Calculated properties

Calculations on hexagonal silver chromium diselenide (AgCrSe2) (P63/mmc) with r2SCAN yield a principal EFG component Vzz at the Se site of 8.80 ×10²¹ V/m² and a Se quadrupolar asymmetry parameter ηQ of 0.00.
With r2SCAN, we obtain for tetragonal Sc-Ag-In compound ScAgIn2 (P4/mmm) a principal EFG component Vzz at the In site of 11.1 ×10²¹ V/m², an In quadrupolar asymmetry parameter ηQ of 0.01, a magnitude of the In quadrupole coupling constant of 208 MHz and a highest pure quadrupole resonance frequency of indium of 34.7 MHz.
With r2SCAN, we obtain for K2PaNbO6 (P4mm) a principal EFG component Vzz at the Nb site of 12.4 ×10²¹ V/m², a Nb quadrupolar asymmetry parameter ηQ of 0.00, a magnitude of the Nb quadrupole coupling constant of 95.9 MHz and a highest pure quadrupole resonance frequency of niobium of 16.0 MHz.
With r2SCAN, we obtain for tetragonal CaRh4Ge2 (calcium rhodium germanide) (P42/mnm) a principal EFG component Vzz at the Ca site of -1.71 ×10²¹ V/m², a Ca quadrupolar asymmetry parameter ηQ of 0.57, a magnitude of the Ca quadrupole coupling constant of 1.69 MHz, a highest pure quadrupole resonance frequency of calcium of 0.349 MHz, a principal EFG component Vzz at the Rh site of -5.73 ×10²¹ V/m² and a Rh quadrupolar asymmetry parameter ηQ of 0.11.
With r2SCAN+rVV10, we obtain for Ba2PdCuSb2 (P-6m2) a principal EFG component Vzz at the Ba site of -4.75 ×10²¹ V/m², a Ba quadrupolar asymmetry parameter ηQ of 0.00, a magnitude of the Ba quadrupole coupling constant of 27.1 MHz, a highest pure quadrupole resonance frequency of barium of 13.5 MHz, a principal EFG component Vzz at the Pd site of 6.61 ×10²¹ V/m² and a Pd quadrupolar asymmetry parameter ηQ of 0.00.
Calculations on La6BiAs2Se3 (C2/m) with r2SCAN+rVV10 yield a principal EFG component Vzz at the Bi site of 3.31 ×10²¹ V/m², a Bi quadrupolar asymmetry parameter ηQ of 0.85, a magnitude of the Bi quadrupole coupling constant of 33.7 MHz, a highest pure quadrupole resonance frequency of bismuth of 5.28 MHz, a principal EFG component Vzz at the As site of 1.16 ×10²¹ V/m² and an As quadrupolar asymmetry parameter ηQ of 0.15.
With r2SCAN, we obtain for rhombohedral silver bismuth selenide a principal EFG component Vzz at the Ag site of 0.74 ×10²¹ V/m², an Ag quadrupolar asymmetry parameter ηQ of 0.00, a principal EFG component Vzz at the Bi site of 0.97 ×10²¹ V/m², a Bi quadrupolar asymmetry parameter ηQ of 0.00, a magnitude of the Bi quadrupole coupling constant of 9.86 MHz and a highest pure quadrupole resonance frequency of bismuth of 1.64 MHz.
Calculations on LaCeO2Se (P3m1) with r2SCAN yield a principal EFG component Vzz at the La site of -1.48 ×10²¹ V/m², a La quadrupolar asymmetry parameter ηQ of 0.00, a magnitude of the La quadrupole coupling constant of 7.38 MHz, a highest pure quadrupole resonance frequency of lanthanum of 1.58 MHz, a principal EFG component Vzz at the Se site of 4.32 ×10²¹ V/m² and a Se quadrupolar asymmetry parameter ηQ of 0.00.
Calculations on tetragonal Zr3Rh5Si2 (zirconium rhodium silicide) (P4/mbm) with r2SCAN yield a principal EFG component Vzz at the Si site of -1.76 ×10²¹ V/m² and a Si quadrupolar asymmetry parameter ηQ of 0.20.
With r2SCAN+U, we obtain for monoclinic CoK2Br2F2 (C2/m) a principal EFG component Vzz at the K site of 0.64 ×10²¹ V/m², a K quadrupolar asymmetry parameter ηQ of 0.68, a magnitude of the K quadrupole coupling constant of 0.929 MHz, a highest pure quadrupole resonance frequency of potassium of 0.499 MHz, a principal EFG component Vzz at the Co site of 9.67 ×10²¹ V/m² and a Co quadrupolar asymmetry parameter ηQ of 0.32.
With r2SCAN+U+rVV10, we obtain for Mo2NCl8 (P2/c) a principal EFG component Vzz at the N site of -4.27 ×10²¹ V/m², a N quadrupolar asymmetry parameter ηQ of 0.13, a magnitude of the N quadrupole coupling constant of 2.11 MHz and a highest pure quadrupole resonance frequency of nitrogen of 1.65 MHz.
Calculations on ScZrS2 (R3m) with r2SCAN yield a principal EFG component Vzz at the Sc site of -1.54 ×10²¹ V/m², a Sc quadrupolar asymmetry parameter ηQ of 0.00, a magnitude of the Sc quadrupole coupling constant of 8.18 MHz, a highest pure quadrupole resonance frequency of scandium of 1.75 MHz, a principal EFG component Vzz at the Zr site of 0.83 ×10²¹ V/m² and a Zr quadrupolar asymmetry parameter ηQ of 0.00.
Calculations on Fr3Li2F5 (Fmm2) with r2SCAN yield a principal EFG component Vzz at the Li site of 0.22 ×10²¹ V/m², a Li quadrupolar asymmetry parameter ηQ of 0.20, a magnitude of the Li quadrupole coupling constant of 0.211 MHz and a highest pure quadrupole resonance frequency of lithium of 0.106 MHz.
With r2SCAN, we obtain for monoclinic Ba-Pd compound Ba5Pd2 (C2/c) a principal EFG component Vzz at the Pd site of -5.65 ×10²¹ V/m², a Pd quadrupolar asymmetry parameter ηQ of 0.72, a magnitude of the Pd quadrupole coupling constant of 90.2 MHz and a highest pure quadrupole resonance frequency of palladium of 25.0 MHz.
With r2SCAN, we obtain for tetragonal strontium lanthanum gallate (SrLaGaO4) (I4mm) a principal EFG component Vzz at the Sr site of -4.99 ×10²¹ V/m², a Sr quadrupolar asymmetry parameter ηQ of 0.00, a magnitude of the Sr quadrupole coupling constant of 36.8 MHz, a highest pure quadrupole resonance frequency of strontium of 6.14 MHz, a principal EFG component Vzz at the La site of -12.0 ×10²¹ V/m² and a La quadrupolar asymmetry parameter ηQ of 0.00.
With r2SCAN+rVV10, we obtain for monoclinic Cs2La2US6 (cesium lanthanum uranium sulfide) (C2/m) a principal EFG component Vzz at the Cs site of -11.1 ×10²¹ V/m², a Cs quadrupolar asymmetry parameter ηQ of 0.11, a magnitude of the Cs quadrupole coupling constant of 0.917 MHz, a highest pure quadrupole resonance frequency of cesium of 0.196 MHz, a principal EFG component Vzz at the La site of 8.42 ×10²¹ V/m² and a La quadrupolar asymmetry parameter ηQ of 0.02.
Calculations on Sc4Rh2In5 (P2/m) with r2SCAN yield a principal EFG component Vzz at the Rh site of 10.3 ×10²¹ V/m² and a Rh quadrupolar asymmetry parameter ηQ of 0.58.
With r2SCAN+U, we obtain for Sr2Pb2Cu2RuO8Cl (P4/mmm) a principal EFG component Vzz at the Sr site of 2.40 ×10²¹ V/m², a Sr quadrupolar asymmetry parameter ηQ of 0.00, a magnitude of the Sr quadrupole coupling constant of 17.7 MHz, a highest pure quadrupole resonance frequency of strontium of 2.95 MHz, a principal EFG component Vzz at the Pb site of -19.9 ×10²¹ V/m² and a Pb quadrupolar asymmetry parameter ηQ of 0.00.
With r2SCAN, we obtain for orthorhombic Ca-Ni compound Ca4Ni (Ibam) a principal EFG component Vzz at the Ni site of 1.37 ×10²¹ V/m², a Ni quadrupolar asymmetry parameter ηQ of 0.01, a magnitude of the Ni quadrupole coupling constant of 5.37 MHz and a highest pure quadrupole resonance frequency of nickel of 2.68 MHz.
With r2SCAN, we obtain for tetragonal K2Cu2TiS4 (potassium copper titanium sulfide) (P42/mcm) a principal EFG component Vzz at the S site of 5.29 ×10²¹ V/m², a S quadrupolar asymmetry parameter ηQ of 0.43, a magnitude of the S quadrupole coupling constant of 8.88 MHz and a highest pure quadrupole resonance frequency of sulfur of 4.58 MHz.
Calculations on rhombohedral MnSbS2 (R-3m) with r2SCAN yield a principal EFG component Vzz at the Mn site of -0.41 ×10²¹ V/m², a Mn quadrupolar asymmetry parameter ηQ of 0.00, a magnitude of the Mn quadrupole coupling constant of 3.23 MHz, a highest pure quadrupole resonance frequency of manganese of 0.970 MHz, a principal EFG component Vzz at the Sb site of 23.4 ×10²¹ V/m² and a Sb quadrupolar asymmetry parameter ηQ of 0.00.
Calculations on monoclinic CsRb2UO4 (cesium rubidium uranium oxide) (C2/m) with r2SCAN+U yield a principal EFG component Vzz at the Cs site of -29.1 ×10²¹ V/m², a Cs quadrupolar asymmetry parameter ηQ of 0.41, a magnitude of the Cs quadrupole coupling constant of 2.42 MHz, a highest pure quadrupole resonance frequency of cesium of 0.509 MHz, a principal EFG component Vzz at the Rb site of -8.02 ×10²¹ V/m² and a Rb quadrupolar asymmetry parameter ηQ of 0.66.
With r2SCAN, we obtain for tetragonal CaFe2Si2 (calcium iron silicide) (I4/mmm) a principal EFG component Vzz at the Ca site of -1.22 ×10²¹ V/m², a Ca quadrupolar asymmetry parameter ηQ of 0.24, a magnitude of the Ca quadrupole coupling constant of 1.20 MHz, a highest pure quadrupole resonance frequency of calcium of 0.256 MHz, a principal EFG component Vzz at the Fe site of -1.59 ×10²¹ V/m² and a Fe quadrupolar asymmetry parameter ηQ of 0.24.
With r2SCAN, we obtain for hexagonal ZnZr4N3 (zinc zirconium nitride) (P63/mmc) a principal EFG component Vzz at the Zn site of -10.6 ×10²¹ V/m², a Zn quadrupolar asymmetry parameter ηQ of 0.00, a magnitude of the Zn quadrupole coupling constant of 31.2 MHz and a highest pure quadrupole resonance frequency of zinc of 9.37 MHz.